DFT results

formula, symmetry, functional, remark, result
Au6YLa5, "Immm, no. 71", r²SCAN, -, hyperbolic bandwidth 0.00 eV; average interband ε₂ between 800 and 2500 nm 28
Ti12PtIn3, P4/mmm, r²SCAN, -, spin contribution to the total magnetic moment with SOC 16.51 μB per formula unit
In3TaTi4, "I4/mmm, no. 139", r²SCAN, -, elastic constant C11 213 GPa; elastic constant C12 37.5 GPa; elastic constant C13 109 GPa; elastic constant C33 139 GPa; elastic constant C44 93.0 GPa; elastic constant C66 30.7 GPa
Eu3B2O6, "C2/c, no. 15", r²SCAN, -, europium 5d occupation number per atom 0.8; occupied Eu 5d band centre relative to the VBM -6.59 eV; europium 4f occupation number per atom 6.9; occupied Eu 4f band centre relative to the VBM -0.28 eV; boron 2p occupation number per atom 1.0; occupied B 2p band centre relative to the VBM -8.26 eV
BiSc4P3, "P63/mmc, no. 194", r²SCAN, "metallic, and in good metals electrons carry most of the heat", K/G 1.76; longitudinal wave velocity 5.75 km/s; shear sound velocity 3.27 km/s; mean sound speed 3.63 km/s; Debye temp. 395 K; minimum lattice contribution to the thermal conductivity 0.91 W/(m·K)
Ag2PO4, "I4/mmm, no. 139", r²SCAN, -, "plasma frequency 1.98 eV; root-mean-square Fermi velocity 2.57 ×10⁵ m/s; ρλ 34.6 ×10⁻¹⁶ Ω m²; ωp,min 1.80 eV; largest principal plasma frequency 2.31 eV; electrical resistivity times electron mean free path (ρ·λ) for transport along the best axis 24.8 ×10⁻¹⁶ Ω m²"
CdAtBr, P21/m, r2SCAN+rVV10, -, energy above hull (E_hull) 14 meV/atom; mass density 6.46 g/cm³; formation energy per atom including spin-orbit coupling -0.720 eV per atom
Cu2In2Sn, C2/c, r²SCAN, -, dNN(Cu–Cu) 2.54 angstrom; Cu–In nearest-neighbor distance 2.62 angstrom; Cu–Sn nearest-neighbor distance 2.68 angstrom
La2GaSbO7, Imma, r²SCAN, -, Sb–O nearest-neighbor distance 1.99 angstrom; Ga–O nearest-neighbor distance 2.02 angstrom; La–O nearest-neighbor distance 2.27 angstrom
Pt5CaGe2, "Immm, no. 71", r²SCAN, -, average net Bader charge per Ca atom 1.47 e; average net Bader charge per Pt atom -0.54 e; average net Bader charge per Ge atom 0.60 e
C15H12N2O2S, P21, r²SCAN, -, "bandgap (r2SCAN, SOC not included) 2.89 eV"
ULaCl6, "P-6, no. 174", r2SCAN+U, -, modulus of the U atomic spin moment with SO coupling 2.67 Bohr magnetons
PbRbPO4, "P21/m, no. 11", r²SCAN, -, effective hole mass parallel to b 2.1 m₀; hole eff. mass (3° from a) 2.6 m₀; hole effective mass at 3 degrees from the direction perpendicular to the ab plane 38 m₀
Fe3Ge2O8, "P21/c, no. 14", r2SCAN+U, -, oxygen 2p occupation number per atom 5.1; occupied O 2p band centre relative to the VBM -4.30 eV
Zn4RhTi5, "P4/mmm, no. 123", r²SCAN, -, rigidity modulus 41.3 GPa; Young's modulus of elasticity 112 GPa; Poisson's coefficient ν 0.36; mass density 6.63 g/cm³; bulk modulus (K) 132 GPa; AU 6.4
EuCaRb2Sb2, "P-4m2, no. 115", r2SCAN+rVV10 shifted to the HSE06 gap, -, zero-frequency electronic refractive index 2.29; ε_inf 5.24; index of refraction at 589 nm 2.61; double refraction at long wavelengths 0.043; birefringence at 589 nm 0.108; threshold energy for direct absorption of 1 per micrometer 2.00 eV
AuGeTeO6, "C2/c, no. 15", r²SCAN, -, Néel point 58 K; magnetic transition temperature (MFA) 141 K; ΘCW -134 K; magnon bandwidth 86 meV; maximum magnon velocity 84 km/s; spin-wave velocity along the slowest direction 16 km/s
InPt5, "Cmmm, no. 65", r²SCAN, -, "plasma frequency 4.53 eV; root-mean-square Fermi velocity 3.51 ×10⁵ m/s; ρλ 10.2 ×10⁻¹⁶ Ω m²; ωp,min 4.02 eV; largest principal plasma frequency 5.00 eV; electrical resistivity times electron mean free path (ρ·λ) for transport along the best axis 8.44 ×10⁻¹⁶ Ω m²"
AuPd5Ba8, "I-4, no. 82", r²SCAN, -, elastic constant C16 0.1 GPa
ordered Nb2Sn0.5Ge0.5C, "P-6m2, no. 187", r²SCAN, "metallic, and in good metals electrons carry most of the heat", K/G 2.14; longitudinal wave velocity 6.09 km/s; shear sound velocity 3.27 km/s; mean sound speed 3.65 km/s; Debye temp. 439 K; minimum lattice contribution to the thermal conductivity 1.1 W/(m·K)
GaZn3Au, "P21, no. 4", r²SCAN, -, EFG Vzz (Ga) 5.64 ×10²¹ V/m²; Ga quadrupolar asymmetry parameter ηQ 0.92; abs(CQ) for Ga 23.3 MHz; highest-frequency Ga NQR line 13.2 MHz
NaCl-type NaBr, -, r2SCAN with spin–orbit coupling, -, SO split-off energy 0.52 eV; valence-band spin splitting 0.00 meV; spin-splitting parameter α of the valence band 0.00 eV Å; conduction-band spin splitting Δc 0.00 meV; conduction-band spin-splitting coefficient α 0.00 eV Å
Cs4RbNp3O12, I4/mmm, r2SCAN+U, -, V/N 18 Å³ per atom
Hf2Zr6Co3Au, C222, r²SCAN, -, d ln μ/d ln V of the magnetic moment μ 9.26; bulk modulus (K) 102 GPa
Np2NCl3, "C2/m, no. 12", r²SCAN, -, electron effective mass me* along the b direction 2.3 m₀; me* (2° from [10−1]) 3.7 m₀; me* (22° from c*) 10 m₀
Tl2HAsO4, "P1, no. 1", r²SCAN, -, effective mass of electrons (26° from the normal to the a–c plane) 0.38 m₀; me* (11° from c*) 0.39 m₀; electron mass 6° off the a-axis 0.63 m₀
Sc2Ag4In, R-3m, r²SCAN, -, ΔHf -0.2 eV per atom
VCoO4, "Cmcm, no. 63", r2SCAN with spin–orbit coupling, -, valence-band spin splitting 0.00 meV; spin-splitting parameter α of the valence band 0.00 eV Å; conduction-band spin splitting Δc 0.00 meV; conduction-band spin-splitting coefficient α 0.00 eV Å
Co5O8, "C2, no. 5", r2SCAN+U, -, elastic constant C11 235 GPa; elastic constant C12 127 GPa; elastic constant C13 133 GPa; elastic constant C22 235 GPa; elastic constant C23 134 GPa; elastic constant C33 253 GPa
MgZnGa2, P4/mmm, r²SCAN, -, Fermi-level DOS projected onto Zn 3d orbitals (per eV per Zn atom) 0.011; Fermi-level DOS projected onto Ga 4s orbitals (per eV per Ga atom) 0.099; Fermi-level DOS projected onto Ga 4p orbitals (per eV per Ga atom) 0.34
Y4CaS6, "Cmcm, no. 63", r²SCAN, -, visible transmittance T_vis at a film thickness of 10 nm 87 %; hyperbolic bandwidth 1.27 eV; average interband ε₂ between 800 and 2500 nm 4.7
Rh9FeNb2, "P4/mmm, no. 123", r²SCAN, -, Fermi-level DOS projected onto Nb 4d orbitals (per eV per Nb atom) 0.35; Fermi-level DOS projected onto Fe 3d orbitals (per eV per Fe atom) 0.35; Fermi-level DOS projected onto Rh 4d orbitals (per eV per Rh atom) 0.59